Relaxed structures from a DFT study of a Ga vacancy near the interface of SiO2 on the polar faces of Al0.25Ga0.75N

They can include metastable forms and reference structures, such as a clean host or a free molecule. Learned potentials proposed many of the starting structures, and made any amorphous part.

A periodic cell (Al20Ga58H6N75O73Si33, charge -2, net moment 1 μB), relaxed in r2SCAN:
265
Lattice="11.4786 0 0 -0.4415 11.4701 0 0.8757 -0.6175 24.9292" pbc="T T T"
N 8.542 7.224 0.537
N 9.448 4.104 0.687
N 0.236 6.463 0.699
Si 4.236 9.268 0.699
N 1.085 3.32 0.849
N 6.253 4.93 0.79
N 3.314 5.698 0.781
N 1.952 0.276 0.884
N 10.437 1.048 0.924
N 7.248 1.849 0.886
N 10.875 9.526 0.906
N 7.8 10.296 0.882
N 4.166 2.595 0.963
Ga 8.067 5.404 1.237
N 5.37 8.047 1.186
Ga 11.215 4.679 1.317
Ga 10.335 7.682 1.275
N 2.643 8.831 1.312
N 4.615 10.872 1.271
Al 0.668 1.565 1.442
Ga 9.062 2.337 1.4
Ga 2.853 3.929 1.427
Al 5.032 6.239 1.407
Ga 2.014 7.022 1.407
Ga 7.197 8.494 1.374
Al 9.53 10.78 1.449
Ga 6.812 0.038 1.452
Ga 3.772 0.766 1.463
Ga 5.942 3.173 1.47
Al 1.197 9.963 1.466
N 0.66 1.613 3.323
N 11.207 4.66 3.284
N 8.079 5.422 3.26
N 10.327 7.688 3.269
N 9.475 10.764 3.335
N 6.871 0.097 3.413
N 3.712 0.876 3.423
N 9.026 2.376 3.355
N 5.949 3.175 3.419
N 2.841 3.964 3.382
N 5.028 6.145 3.354
N 1.976 6.925 3.403
N 7.259 8.468 3.353
N 1.075 9.995 3.37
N 4.162 9.21 3.705
Al 5.499 7.928 3.817
Ga 10.361 1.091 3.935
Ga 1.065 3.406 3.942
Ga 9.433 4.184 3.915
Al 6.355 4.941 3.929
Ga 0.189 6.433 3.93
Ga 8.567 7.187 3.928
Al 2.387 8.72 3.854
Ga 10.786 9.474 3.93
Ga 4.628 11.046 3.898
Ga 1.958 0.318 3.972
Ga 7.262 1.876 3.998
Ga 4.16 2.657 3.988
Al 3.298 5.703 3.967
Ga 7.709 10.248 3.98
N 6.368 4.94 5.847
N 5.47 7.978 5.816
N 1.951 0.331 5.913
N 10.344 1.09 5.89
N 7.227 1.836 5.949
N 4.147 2.644 5.945
N 1.017 3.422 5.896
N 9.475 4.187 5.888
N 3.262 5.718 5.879
N 0.196 6.413 5.917
N 8.559 7.208 5.898
N 2.401 8.703 5.875
N 10.775 9.485 5.883
N 7.656 10.289 5.947
N 4.632 11.018 5.944
Al 1.948 6.953 6.441
Al 4.171 9.231 6.397
Al 6.791 0.077 6.501
Ga 3.733 0.825 6.5
Ga 0.63 1.614 6.503
Ga 9.012 2.383 6.474
Ga 5.93 3.173 6.52
Ga 2.799 3.933 6.488
Al 11.204 4.664 6.482
Ga 8.113 5.431 6.537
Ga 5.05 6.221 6.51
Ga 10.323 7.71 6.496
Ga 7.204 8.474 6.513
Ga 1.075 9.998 6.466
Ga 9.453 10.765 6.491
N 6.787 0.098 8.413
N 8.998 2.375 8.407
N 2.817 3.893 8.435
N 11.197 4.636 8.379
N 1.945 6.925 8.366
N 4.208 9.208 8.362
N 1.077 10.073 8.447
N 9.459 10.758 8.439
N 3.684 0.869 8.484
N 0.656 1.571 8.455
N 5.883 3.215 8.489
N 8.058 5.422 8.51
N 5.086 6.222 8.531
N 10.292 7.746 8.45
N 7.159 8.461 8.5
Ga 2.408 8.742 8.883
Al 1.954 0.345 9.043
Ga 10.323 1.098 8.997
Ga 7.228 1.897 9.043
Al 4.133 2.661 8.96
Ga 3.304 5.659 9.043
Ga 0.13 6.435 8.957
Ga 7.67 10.263 9.014
Ga 4.583 11.012 9.004
Ga 1.046 3.373 9.082
Ga 9.432 4.148 9.06
Ga 8.53 7.221 9.132
Ga 10.8 9.51 9.081
Al 6.34 4.939 9.164
Al 5.441 7.988 9.15
N 4.091 2.71 10.809
N 2.377 8.669 10.822
N 10.305 1.116 10.91
N 0.163 6.471 10.889
N 7.697 10.281 10.947
N 1.964 0.36 11.003
N 7.27 1.908 10.995
N 1 3.29 11.042
N 9.444 4.094 10.984
N 3.223 5.702 11.046
N 4.54 11.002 11.027
N 6.324 4.932 11.137
Al 1.894 6.938 11.134
N 8.546 7.236 11.081
N 10.837 9.554 11.091
N 5.356 8.068 11.163
Ga 3.769 0.955 11.396
Ga 6.797 0.111 11.536
Ga 9.449 10.815 11.482
Al 0.548 1.516 11.606
Al 9.024 2.356 11.598
Ga 5.837 3.082 11.599
Ga 11.212 4.667 11.566
Al 3.947 9.308 11.632
Ga 1.187 10.01 11.567
Ga 2.764 3.879 11.691
Ga 8.169 5.404 11.696
Ga 7.227 8.533 11.715
Ga 4.98 6.216 11.833
Ga 10.344 7.722 11.762
O 5.166 2.111 13.084
O 2.614 9.683 13.063
O 11.691 0.912 13.22
H 2.814 3.809 13.214
O 6.944 -0.051 13.308
O 9.31 2.121 13.293
O 11.386 5.189 13.298
H 10.548 7.861 13.274
O 8.688 5.31 13.425
O 7.51 8.923 13.488
O 4.964 6.127 13.679
O 9.053 11.043 13.917
Si 10.284 1.067 14.023
Si 7.475 10.415 14.085
Si 10.082 5.3 14.225
Si 5.258 2.427 14.665
Si 2.954 9.381 14.662
O 6.389 3.599 14.827
O 3.368 7.839 14.788
O 4.238 10.334 14.805
Si 4.163 6.443 15.041
O 3.77 2.818 15.18
O 10.162 4.057 15.249
O 10.09 6.609 15.222
O 2.994 5.331 15.312
O 10.66 1.519 15.535
O 5.735 1.186 15.569
O 6.787 10.45 15.572
O 1.178 3.312 15.696
O 1.763 9.645 15.718
Si 5.295 11.065 15.789
Si 2.709 3.829 15.857
Si 11.091 3.019 16.027
O 7.736 5.688 15.953
Si 7.13 4.177 16.143
Si 8.926 6.764 16.318
O 5.059 6.611 16.423
O 8.549 8.353 16.475
O 10.783 9.784 16.499
O 8.168 3.108 16.767
Si 0.808 9.449 17.026
O 4.678 10.768 17.243
O 5.956 4.319 17.26
Si 9.369 9.521 17.261
O 2.991 3.818 17.431
O 8.535 10.889 17.525
O 10.664 3.16 17.598
O 0.824 7.937 17.665
Si 5.569 5.805 17.773
O 9.431 6.326 17.793
Si 9.108 3.076 18.099
O 1.265 10.544 18.151
O 6.891 6.346 18.598
Si 5.265 -0.219 18.775
Si 3.043 4.674 18.782
O 4.335 5.664 18.804
O 9.787 9.046 18.754
O 6.805 0.178 18.929
Si 8.39 0.177 18.857
O 8.922 1.688 18.879
O 1.718 5.614 18.862
Si 8.43 5.884 18.996
O 4.401 1.117 19.084
O 8.617 4.269 19.088
Si 1.236 7.154 19.057
O 2.545 7.981 19.507
O 4.38 9.934 19.612
Si 1.527 -0.324 19.665
O 1.954 1.222 19.821
O 3.206 3.522 19.901
O 11.47 -0.466 20.1
Si 3.4 1.925 20.097
Si 9.807 9.955 20.106
O 11.528 7.108 20.165
O 8.465 10.839 20.163
O 8.931 6.572 20.356
Si 3.173 9.18 20.368
O 2.011 10.27 20.665
Si 10.198 7.286 21.095
O 9.913 8.873 21.261
O 3.99 1.765 21.581
O 3.667 8.525 21.745
O 5.915 -0.067 21.785
Si 5.149 1.164 22.54
O 10.226 6.793 22.635
O 1.483 7.161 22.781
Si 2.866 7.948 23.046
Ga 5.866 10.254 23.105
O 5.367 4.728 23.22
O 10.878 1.931 23.299
O 6.066 2.184 23.333
O 11.18 4.515 23.284
O 7.849 5.735 23.315
O 1.691 0.213 23.371
O 8.677 3.239 23.441
O 2.667 4.502 23.476
Ga 1.144 5.55 23.631
O 8.343 8.259 23.586
O 10.151 10.257 23.601
O 7.522 10.75 23.594
O 4.332 0.198 23.674
Ga 7.038 4.076 23.682
Si 8.965 6.75 23.697
Si 10.235 3.315 23.784
O 3.792 6.838 23.782
Ga 11.435 0.369 23.888
Si 4.046 5.216 23.918
O 2.46 9.336 23.86
O 5.202 8.885 23.984
Si 8.7 9.76 24.046
Si 2.916 -0.508 24.064
H 8.071 1.256 24.79
H 2.023 2.763 24.754
H 11.759 8.955 24.812
H 5.18 2.016 24.866

A periodic cell (Al20Ga58H6N75O73Si33, charge +1), relaxed in r2SCAN:
265
Lattice="11.4786 0 0 -0.4415 11.4701 0 0.8757 -0.6175 24.9292" pbc="T T T"
N 8.627 7.169 0.478
N 5.641 7.788 0.475
N 9.436 4.121 0.641
N 6.25 4.901 0.701
N 0.218 6.449 0.67
N 7.234 1.879 0.811
N 1.085 3.357 0.834
N 3.276 5.863 0.826
N 7.829 10.318 0.83
N 1.94 0.307 0.911
N 10.435 1.085 0.904
N 4.129 2.736 0.936
N 10.818 9.555 0.86
N 4.143 9.825 0.919
N 4.575 10.868 0.869
Ga 8.081 5.4 1.234
Ga 11.202 4.708 1.321
Ga 10.37 7.692 1.278
Ga 7.22 8.464 1.292
Ga 9.08 2.38 1.384
Ga 2.788 4.092 1.446
Al 5.051 6.262 1.384
Al 1.156 9.876 1.431
Ga 7.03 0.122 1.478
Al 0.634 1.613 1.472
Ga 5.931 3.189 1.476
Ga 1.888 7.337 1.461
Al 9.561 10.816 1.463
Ga 3.547 1.058 1.552
N 8.066 5.443 3.215
N 10.313 7.717 3.244
N 7.186 8.479 3.243
N 6.795 0.093 3.335
N 0.661 1.642 3.328
N 9 2.389 3.32
N 11.197 4.685 3.27
N 5.046 6.232 3.286
N 1.108 10.005 3.335
N 9.462 10.786 3.323
N 3.745 0.885 3.396
N 5.941 3.215 3.384
N 2.841 4.012 3.371
N 1.976 6.996 3.425
N 4.133 9.228 3.503
Ga 9.424 4.204 3.923
Al 6.35 4.995 3.929
Ga 0.186 6.466 3.947
Ga 8.542 7.22 3.903
Al 5.435 8.01 3.922
Ga 10.801 9.494 3.935
Ga 1.941 0.32 3.987
Ga 10.351 1.116 3.956
Ga 7.237 1.898 4
Ga 4.163 2.707 4.015
Ga 1.058 3.443 3.968
Al 3.297 5.768 3.96
Al 2.426 8.764 3.989
Ga 7.691 10.242 3.963
Ga 4.586 10.976 4.001
N 6.359 4.965 5.824
N 5.47 8.003 5.845
N 1.958 0.353 5.901
N 10.343 1.114 5.882
N 7.219 1.845 5.92
N 4.145 2.667 5.93
N 1.019 3.448 5.896
N 9.467 4.208 5.87
N 3.273 5.753 5.86
N 0.193 6.438 5.907
N 8.55 7.241 5.858
N 2.401 8.74 5.921
N 10.781 9.513 5.868
N 7.642 10.308 5.902
N 4.63 11.041 5.955
Al 6.792 0.095 6.531
Ga 3.728 0.854 6.538
Ga 0.633 1.636 6.525
Ga 9.009 2.402 6.488
Ga 5.931 3.197 6.534
Ga 2.801 3.971 6.504
Al 11.2 4.691 6.494
Ga 8.108 5.46 6.539
Al 1.947 6.975 6.467
Ga 10.32 7.737 6.506
Ga 7.207 8.494 6.546
Al 4.171 9.251 6.461
Ga 1.068 10.03 6.521
Ga 9.449 10.784 6.496
Ga 5.05 6.24 6.55
N 6.792 0.112 8.419
N 9 2.387 8.403
N 2.825 3.916 8.432
N 11.199 4.659 8.375
N 1.947 6.944 8.368
N 10.296 7.769 8.448
N 4.21 9.232 8.39
N 9.459 10.773 8.425
N 3.691 0.892 8.483
N 0.664 1.584 8.459
N 5.89 3.229 8.48
N 8.059 5.441 8.494
N 5.088 6.239 8.539
N 7.167 8.48 8.505
N 1.079 10.1 8.474
Ga 2.407 8.757 8.922
Ga 10.327 1.106 9.021
Al 4.136 2.68 8.981
Ga 0.135 6.457 8.981
Ga 7.683 10.282 9.046
Al 1.972 0.372 9.091
Ga 7.234 1.91 9.064
Ga 1.049 3.393 9.089
Ga 9.436 4.164 9.063
Ga 3.3 5.681 9.072
Ga 8.54 7.235 9.148
Ga 10.796 9.535 9.119
Ga 4.584 11.038 9.052
Al 6.345 4.954 9.178
Al 5.446 8.007 9.179
N 4.1 2.735 10.814
N 2.381 8.683 10.85
N 10.317 1.121 10.923
N 0.169 6.484 10.906
N 2.003 0.388 11.039
N 7.275 1.916 11.009
N 1.01 3.309 11.033
N 9.449 4.102 10.973
N 7.713 10.29 10.961
N 4.548 11.023 11.044
N 6.332 4.938 11.141
N 3.224 5.722 11.056
N 8.557 7.237 11.086
N 10.842 9.573 11.116
Al 1.894 6.955 11.193
N 5.364 8.075 11.173
Ga 6.807 0.114 11.549
Ga 3.816 1.001 11.517
Al 0.567 1.538 11.612
Al 9.036 2.369 11.604
Ga 5.84 3.088 11.603
Ga 11.215 4.673 11.569
Ga 1.199 10.037 11.593
Ga 9.453 10.829 11.574
Ga 2.767 3.897 11.698
Ga 8.177 5.406 11.707
Ga 7.236 8.534 11.715
Al 3.959 9.326 11.658
Ga 4.986 6.22 11.848
Ga 10.35 7.736 11.786
O 5.105 1.994 13.047
O 2.658 9.693 13.089
O 11.72 0.95 13.228
H 2.818 3.809 13.218
O 6.947 -0.078 13.32
O 9.314 2.128 13.298
O 11.39 5.138 13.311
H 10.555 7.852 13.3
O 8.691 5.246 13.428
O 7.547 8.898 13.484
O 4.956 6.081 13.685
O 9.091 11.031 13.79
Si 10.302 1.075 14.005
Si 7.509 10.393 14.061
Si 10.083 5.236 14.233
Si 5.219 2.305 14.645
Si 2.969 9.295 14.672
O 6.38 3.453 14.803
O 3.264 7.722 14.772
O 4.34 10.111 14.858
Si 4.136 6.371 15.042
O 3.734 2.71 15.143
O 10.077 6.554 15.219
O 10.158 4.006 15.278
O 3.007 5.229 15.34
O 10.633 1.456 15.542
O 5.667 1.061 15.554
O 6.886 10.442 15.572
O 1.165 3.236 15.732
O 1.775 9.628 15.713
Si 5.353 10.951 15.791
Si 2.705 3.725 15.86
O 7.736 5.564 15.948
Si 11.077 2.952 16.049
Si 7.121 4.05 16.12
Si 8.913 6.656 16.315
O 5.05 6.562 16.415
O 8.521 8.239 16.52
O 10.756 9.69 16.51
O 8.138 2.977 16.789
Si 0.804 9.409 17
O 5.934 4.235 17.218
Si 9.355 9.4 17.288
O 4.783 10.657 17.271
O 3.033 3.676 17.432
O 10.641 3.059 17.622
O 8.517 10.758 17.611
Si 5.578 5.726 17.735
O 0.88 7.904 17.655
O 9.443 6.198 17.783
Si 9.088 2.952 18.116
O 1.23 10.52 18.129
O 6.899 6.248 18.586
Si 3.077 4.585 18.744
Si 5.278 -0.268 18.775
O 1.764 5.542 18.779
O 4.364 5.575 18.794
O 9.804 8.921 18.781
Si 8.388 0.065 18.926
O 8.937 1.57 18.936
O 4.383 1.057 19.038
Si 8.429 5.762 18.968
Si 1.296 7.073 19
O 6.804 0.113 19.054
O 8.591 4.15 19.106
O 2.584 7.891 19.548
Si 1.474 -0.358 19.633
O 4.368 9.925 19.679
O 1.94 1.171 19.839
O 3.214 3.468 19.911
Si 3.396 1.868 20.055
O 11.592 6.968 20.121
Si 9.822 9.833 20.122
O 10.975 10.958 20.09
O 8.429 10.663 20.243
O 8.947 6.46 20.337
Si 3.125 9.16 20.354
O 1.929 10.206 20.64
Si 10.257 7.144 21.002
O 10.011 8.73 21.267
O 4.032 1.696 21.539
O 6.003 -0.028 21.816
O 3.597 8.62 21.803
Si 5.187 1.184 22.527
O 10.332 6.531 22.544
Ga 6.277 9.964 22.465
O 6.107 8.208 22.744
O 1.435 7.269 22.897
Si 2.776 8.107 23.09
O 6.033 2.418 23.198
O 11.507 4.248 23.25
O 7.785 6.085 23.242
O 10.452 1.816 23.343
O 8.803 3.77 23.27
O 1.742 0.412 23.401
O 2.839 4.749 23.362
O 5.535 5.495 23.4
O 10.259 10.344 23.538
O 7.55 10.642 23.535
Ga 1.173 5.583 23.636
O 8.713 8.291 23.554
O 4.379 0.351 23.741
Ga 7.054 3.962 23.693
Si 9.21 6.765 23.679
Si 6.441 6.951 23.704
Si 10.279 3.354 23.751
Ga 11.469 0.469 23.869
O 3.8 7.185 23.966
O 2.516 9.484 23.953
Si 8.843 9.816 24.003
Si 2.949 -0.351 24.088
Si 4.005 5.555 24.056
H 8.094 1.226 24.717
H 2.01 2.767 24.739
H 5.06 2.112 24.846
H 11.697 8.991 24.766

A periodic cell (Al20Ga58H6N75O73Si33, charge -1, net moment 2 μB), relaxed in r2SCAN:
265
Lattice="11.4786 0 0 -0.4415 11.4701 0 0.8757 -0.6175 24.9292" pbc="T T T"
N 8.627 7.141 0.496
N 5.631 7.744 0.495
N 9.434 4.1 0.665
N 6.247 4.872 0.733
N 0.214 6.433 0.691
N 7.796 10.301 0.841
N 4.616 11.182 0.834
N 1.929 0.269 0.931
N 10.428 1.072 0.948
N 7.252 1.864 0.853
N 1.075 3.337 0.859
N 3.26 5.849 0.854
N 10.799 9.541 0.897
N 4.108 2.719 0.989
Ga 8.07 5.381 1.24
Ga 11.199 4.69 1.328
Ga 10.361 7.677 1.282
Ga 7.174 8.47 1.287
Ga 6.864 0.057 1.431
Ga 9.059 2.351 1.405
Al 5.045 6.24 1.392
Ga 3.675 0.905 1.489
Al 0.651 1.58 1.487
Ga 5.921 3.148 1.482
Ga 2.79 4.059 1.461
Ga 1.896 7.371 1.462
Al 1.147 9.86 1.451
Al 9.515 10.8 1.468
N 8.058 5.428 3.232
N 11.189 4.674 3.287
N 5.037 6.213 3.305
N 10.304 7.701 3.261
N 7.174 8.466 3.257
N 9.449 10.771 3.34
N 6.797 0.087 3.352
N 3.729 0.875 3.403
N 0.651 1.629 3.35
N 8.997 2.382 3.35
N 5.932 3.197 3.405
N 2.827 4.004 3.398
N 1.096 9.993 3.365
N 1.967 6.983 3.453
N 4.121 9.209 3.591
Ga 10.343 1.101 3.95
Ga 9.416 4.192 3.924
Al 6.339 4.972 3.926
Ga 0.182 6.454 3.943
Ga 8.527 7.211 3.895
Al 5.426 7.995 3.922
Ga 10.787 9.484 3.93
Ga 7.666 10.243 3.947
Ga 1.953 0.317 3.973
Ga 7.228 1.869 3.991
Ga 4.145 2.675 3.994
Ga 1.051 3.43 3.966
Al 3.287 5.756 3.962
Al 2.412 8.751 3.996
Ga 4.579 10.975 3.961
N 6.354 4.949 5.833
N 1.948 0.343 5.91
N 10.333 1.101 5.891
N 7.214 1.835 5.931
N 4.136 2.655 5.935
N 1.009 3.436 5.907
N 9.46 4.197 5.883
N 3.266 5.74 5.877
N 0.183 6.423 5.922
N 8.543 7.226 5.864
N 5.473 7.978 5.859
N 2.378 8.722 5.946
N 10.766 9.5 5.876
N 7.633 10.293 5.91
N 4.623 11.037 5.963
Al 4.164 9.242 6.404
Al 6.781 0.083 6.515
Ga 3.723 0.84 6.52
Ga 0.624 1.623 6.511
Ga 8.998 2.39 6.477
Ga 5.922 3.18 6.519
Ga 2.795 3.954 6.492
Al 11.191 4.677 6.49
Ga 8.1 5.448 6.531
Ga 5.045 6.224 6.543
Al 1.936 6.959 6.463
Ga 10.311 7.722 6.493
Ga 7.202 8.483 6.536
Ga 1.053 10.021 6.504
Ga 9.434 10.772 6.482
N 6.787 0.102 8.417
N 8.992 2.378 8.403
N 2.818 3.902 8.433
N 11.19 4.645 8.379
N 1.939 6.928 8.38
N 10.285 7.756 8.446
N 4.206 9.217 8.372
N 9.45 10.764 8.425
N 3.681 0.88 8.487
N 0.652 1.576 8.458
N 5.882 3.219 8.482
N 8.052 5.43 8.498
N 5.083 6.225 8.545
N 7.161 8.469 8.507
N 1.066 10.087 8.471
Ga 2.405 8.751 8.891
Ga 10.318 1.097 9.005
Ga 7.226 1.9 9.048
Al 4.13 2.668 8.969
Ga 0.122 6.444 8.966
Ga 7.673 10.271 9.03
Ga 4.579 11.019 9.018
Al 1.956 0.359 9.063
Ga 1.043 3.382 9.078
Ga 9.426 4.153 9.056
Ga 3.298 5.664 9.059
Ga 8.53 7.224 9.138
Ga 10.785 9.522 9.097
Al 6.339 4.941 9.17
Al 5.438 7.997 9.159
N 4.095 2.72 10.812
N 2.377 8.676 10.831
N 10.309 1.113 10.916
N 0.16 6.476 10.896
N 1.981 0.371 11.019
N 7.272 1.908 10.998
N 1.005 3.299 11.03
N 9.444 4.095 10.975
N 7.703 10.282 10.952
N 4.543 11.008 11.03
N 6.328 4.929 11.14
N 3.22 5.709 11.054
Al 1.891 6.945 11.146
N 8.549 7.229 11.082
N 10.831 9.56 11.104
N 5.358 8.068 11.166
Ga 3.79 0.972 11.444
Ga 6.798 0.109 11.533
Ga 9.445 10.82 11.543
Al 0.557 1.53 11.597
Al 9.029 2.359 11.594
Ga 5.839 3.079 11.599
Ga 11.212 4.668 11.559
Al 3.951 9.313 11.645
Ga 1.187 10.019 11.557
Ga 2.763 3.886 11.693
Ga 8.173 5.4 11.702
Ga 7.229 8.528 11.703
Ga 4.982 6.215 11.834
Ga 10.343 7.726 11.773
O 5.154 2.04 13.062
O 2.674 9.671 13.083
O 11.719 0.955 13.22
H 2.813 3.796 13.214
O 6.949 -0.079 13.305
O 9.311 2.129 13.292
O 11.397 5.147 13.3
H 10.549 7.848 13.286
O 8.7 5.269 13.426
O 7.548 8.9 13.474
O 4.967 6.108 13.677
O 9.091 11.036 13.8
Si 10.302 1.078 13.998
Si 7.511 10.396 14.05
Si 10.094 5.255 14.225
Si 5.258 2.345 14.651
Si 2.982 9.327 14.677
O 6.405 3.506 14.818
O 3.321 7.766 14.817
O 4.315 10.201 14.869
Si 4.163 6.394 15.043
O 3.768 2.741 15.149
O 10.099 6.569 15.217
O 10.176 4.021 15.265
O 3.018 5.26 15.318
O 10.648 1.475 15.53
O 5.72 1.107 15.565
O 6.886 10.445 15.557
O 1.187 3.254 15.711
O 1.769 9.64 15.704
Si 2.726 3.756 15.846
Si 5.37 10.992 15.8
Si 11.099 2.969 16.034
O 7.763 5.596 15.957
Si 7.151 4.083 16.136
Si 8.942 6.686 16.321
O 5.082 6.559 16.414
O 8.55 8.267 16.517
O 10.769 9.73 16.524
O 8.175 3.007 16.782
Si 0.817 9.433 17.01
O 5.973 4.25 17.245
Si 9.367 9.435 17.303
O 4.838 10.686 17.284
O 3.047 3.727 17.415
O 10.674 3.086 17.607
O 8.507 10.781 17.606
Si 5.605 5.744 17.75
O 0.881 7.925 17.658
O 9.471 6.228 17.785
Si 9.122 2.979 18.111
O 1.268 10.537 18.13
O 6.927 6.273 18.585
Si 3.09 4.618 18.742
Si 5.312 -0.251 18.799
O 1.779 5.575 18.774
O 4.382 5.603 18.794
O 9.818 8.951 18.787
Si 8.413 0.092 18.944
O 8.971 1.597 18.918
O 4.399 1.073 19.013
Si 8.459 5.794 18.976
Si 1.304 7.104 19.014
O 6.829 0.16 19.088
O 8.626 4.18 19.095
O 2.593 7.927 19.538
Si 1.52 -0.344 19.643
O 4.388 9.93 19.663
O 1.969 1.193 19.825
O 3.224 3.487 19.887
Si 3.429 1.888 20.048
O 11.6 6.981 20.126
Si 9.852 9.857 20.14
O 11.026 10.96 20.093
O 8.494 10.72 20.236
O 8.97 6.488 20.338
Si 3.165 9.17 20.375
O 1.98 10.235 20.648
Si 10.274 7.161 21.035
O 10.047 8.75 21.277
O 4.084 1.741 21.506
O 3.605 8.585 21.807
O 5.92 -0.108 21.973
Si 5.164 1.184 22.569
O 10.326 6.519 22.552
O 6.15 8.118 22.718
O 1.431 7.236 22.88
Ga 6.033 9.933 22.956
Si 2.761 8.095 23.097
O 6.031 2.421 23.214
O 8.797 3.736 23.292
O 11.492 4.238 23.267
O 7.788 6.033 23.271
O 1.682 0.412 23.424
O 10.451 1.8 23.353
O 2.832 4.722 23.385
O 5.525 5.453 23.431
O 7.638 10.662 23.457
O 8.729 8.259 23.568
O 10.3 10.28 23.607
Ga 7.047 3.945 23.725
Ga 1.172 5.564 23.664
Si 9.202 6.736 23.702
Si 6.438 6.917 23.728
O 4.233 0.502 23.765
Si 10.272 3.332 23.778
Ga 11.429 0.443 23.917
O 2.448 9.495 23.889
O 3.771 7.16 23.971
Si 8.841 9.793 24.008
Si 2.897 -0.345 24.109
Si 3.996 5.535 24.082
H 8.099 1.21 24.759
H 2.009 2.735 24.765
H 11.675 8.995 24.805
N 5.237 9.818 24.772
H 5.035 2.097 24.899
